Cu$_5$Mn$_2$(PO$_4$)$_4$(OH)$_2$ (space group P-1) by r2SCAN+U => single-crystal elastic constant C45 2.1 GPa, single-crystal elastic constant C46 7.3 GPa, single-crystal elastic constant C56 -8.5 GPa
MgCoO$_2$ (magnesium cobalt oxide) (space group P2$_1$/m) by r2SCAN+U => single-crystal elastic constant C44 101 GPa, single-crystal elastic constant C55 103 GPa, single-crystal elastic constant C66 103 GPa, single-crystal elastic constant C15 0.5 GPa, single-crystal elastic constant C25 13.5 GPa, single-crystal elastic constant C35 -14.1 GPa
intermetallic U$_4$PdGa$_{12}$ (space group Im-3m) by DFT-r2SCAN => single-crystal elastic constant C11 176 GPa, single-crystal elastic constant C12 55.4 GPa, single-crystal elastic constant C44 75.0 GPa
HfSnSe$_3$ (hafnium tin selenide) (space group P2$_1$/m) by r2SCAN+rVV10 => single-crystal elastic constant C44 6.4 GPa, single-crystal elastic constant C55 12.1 GPa, single-crystal elastic constant C66 26.6 GPa, single-crystal elastic constant C15 2.1 GPa, single-crystal elastic constant C25 -1.0 GPa, single-crystal elastic constant C35 0.7 GPa
Zr3NiIr2InGa2 (space group Amm2) by DFT-r2SCAN => single-crystal elastic constant C11 169 GPa, single-crystal elastic constant C12 149 GPa, single-crystal elastic constant C13 140 GPa, single-crystal elastic constant C22 262 GPa, single-crystal elastic constant C23 98.8 GPa, single-crystal elastic constant C33 262 GPa
Zr$_4$PS$_5$ (space group C2/m) by DFT-r2SCAN => single-crystal elastic constant C46 -11.1 GPa
K₂Cr₂US₆ (space group C2/m, monoclinic) by DFT-r2SCAN => single-crystal elastic constant C11 93.9 GPa, single-crystal elastic constant C12 34.7 GPa, single-crystal elastic constant C13 17.7 GPa, single-crystal elastic constant C22 92.1 GPa, single-crystal elastic constant C23 21.1 GPa, single-crystal elastic constant C33 66.6 GPa
AuTlSb (space group Pna21) by r2SCAN+rVV10 => single-crystal elastic constant C44 15.4 GPa, single-crystal elastic constant C55 12.9 GPa, single-crystal elastic constant C66 15.5 GPa
ZnAl$_2$Se$_2$S$_2$ (space group Pm) by DFT-r2SCAN => single-crystal elastic constant C11 94.2 GPa, single-crystal elastic constant C12 17.1 GPa, single-crystal elastic constant C13 20.4 GPa, single-crystal elastic constant C22 108 GPa, single-crystal elastic constant C23 23.9 GPa, single-crystal elastic constant C33 73.0 GPa
intermetallic ZrFeAl$_4$ (space group Pmma) by DFT-r2SCAN => single-crystal elastic constant C11 158 GPa, single-crystal elastic constant C12 80.5 GPa, single-crystal elastic constant C13 76.5 GPa, single-crystal elastic constant C22 210 GPa, single-crystal elastic constant C23 58.9 GPa, single-crystal elastic constant C33 227 GPa
RbMnZrF$_7$ (rubidium manganese zirconium fluoride) (space group Cmcm) by r2SCAN+U => single-crystal elastic constant C11 153 GPa, single-crystal elastic constant C12 43.1 GPa, single-crystal elastic constant C13 32.1 GPa, single-crystal elastic constant C22 92.1 GPa, single-crystal elastic constant C23 32.7 GPa, single-crystal elastic constant C33 158 GPa
C$_{10}$H$_8$BrN$_3$O$_2$ (space group P-1) by r2SCAN+rVV10 => single-crystal elastic constant C24 -0.7 GPa, single-crystal elastic constant C25 -0.4 GPa, single-crystal elastic constant C26 -1.3 GPa, single-crystal elastic constant C34 0.1 GPa, single-crystal elastic constant C35 -2.0 GPa, single-crystal elastic constant C36 -1.3 GPa